Calculated properties

Crystal & Space group & Case & Method & Result & experiment \\
\hline
Sb2 Sn1 Te4 & R-3m & - & r2SCAN+rVV10 & density 6.37 g/cm³; energy above competing phases 1 meV/atom; cohesive energy 2.90 eV/atom & Sb2 Sn1 Te4 (trigonal, R-3m): density = 6.493 g/cm³ (calculated from lattice parameters) \\
In3 O4 & Fd-3m & (111) face & r2SCAN+rVV10 & ionization potential 4.9 eV & - \\
C2 Sc1 Ta1 & R-3m & (10-14) face & DFT (r2SCAN) & surface energy 1.6 J/m² & - \\
ordered CuGa0.5Al0.5O2 & C2/m & - & DFT (r2SCAN) & bulk modulus 181 GPa & - \\